{"formula": "orthorhombic La2CuGaSi", "sg": "Cmcm, no. 63", "xc": "DFT-r2SCAN", "transport spin polarization (negative if minority spins dominate) [%]": 0.0}